{"formula": "one B atom on free-standing monolayer h-BN with a four-atom hole (one N and its three neighbours)", "xc": "r2SCAN+rVV10", "remark": "not checked against measurements; roughly relaxed, and needn't be a minimum or a saddle", "energy relative to the isolated atom, pinned at the widest channel's narrowest point [eV]": -2.63}
{"formula": "one S atom on a free-standing h-BN sheet one atomic layer thick with a hole made by removing one six-membered ring, its 6 edge atoms each bearing a single H", "xc": "r2SCAN+rVV10", "remark": "not checked against measurements; roughly relaxed, and needn't be a minimum or a saddle", "energy relative to the isolated atom, pinned at the widest channel's narrowest point [eV]": 1.15}